* BaCuN [C2/c]: HSE12s calculated minimum direct band gap 0.684 eV
* MgGa2Se3Te [P1], P1-type order, 42% pairs of dissimilar atoms: DFT (PBEsol) harmonic mean of the directional hole effective masses 0.371 m_e, energy measured from that of the P1 ordering with an unlike-pair fraction of 50% 3.586 meV atom⁻¹
* AcCd2BiO6 [R3], R3-type order, 71% pairs of dissimilar atoms: HSE06 hybrid DFT atomic volume 15.2 Å³ per atom
* Mn2Li5Ga [Pbam], on the lattice of Mn2Ag5Ga: r2SCAN meta-GGA calculated VBM–CBM gap 0.00 eV